{"formula": "bixbyite In2O3", "sg": "Ia-3", "case": "Mg on In's site, charge 0, spin 1/2, on the In site with 6 O at a mean 2.19 Å, about C2 symmetry, nucleus: In with 6 O at 2.17 to 2.23 Å, 2.23 Å from the atom with the most spin, mean of 2 alike", "xc": "r2SCAN on HSE06 geometries", "remark": "a lower, rearranged state exists", "NQCC of ¹¹⁵In [MHz]": 141, "Voronoi spin population of the atom [electrons]": -0.004}
{"formula": "monoclinic indium gallium zinc oxide", "sg": "P2/m", "case": "complex formed by a Zn-on-Ga antisite and a Zn-on-Ga antisite, Ga and Zn ordered in rows, charge +1, spin 3/2, about Cs symmetry, nucleus: In with 6 O at 2.16 to 2.23 Å, 3.14 Å from the atom with the most spin", "xc": "HSE06", "NQCC of ¹¹⁵In [MHz]": 188, "nuclear quadrupole coupling asymmetry η": 0.44, "Voronoi spin population of the atom [electrons]": -0.003, "s-projected spin magnetization within the atom's PAW sphere [electrons]": -0.001, "p-projected spin magnetization within the atom's PAW sphere [electrons]": -0.002}